DFT results

a Si dangling bond (backed by two Ge and one Si) near the interface of HfO2/SiO2 on Si0.75Ge0.25(001) strained to Si, 0.6 Å into the Si0.75Ge0.25 from interface 4, the lower (001) face of Si0.75Ge0.25 against SiO2, total charge 0, reaction: Si-H + NH3 → Si-NH2 + H2 by RPBE (remark: one path at one site in one model; the bonds that change differ from those named; an end point may not be fully relaxed; more than one step, with one saddle converged; not checked against measurements) -> saddle-point energy measured from the neutral passivated site and a gas-phase NH3 molecule at infinite separation 2.14 eV
a Si dangling bond (backed by three C) near the interface of SiO2 on the polar faces of 4H-SiC, 0.8 Å into the 4H-SiC from interface 1, the Si face, (0001), of 4H-SiC against SiO2, total charge 0, reaction: Si-H + NH3 → Si-NH2 + H2 by RPBE (remark: one path at one site in one model; the bonds that change differ from those named; a higher saddle may be missing; not checked against measurements) -> saddle-point energy measured from the neutral passivated site and a gas-phase NH3 molecule at infinite separation 2.92 eV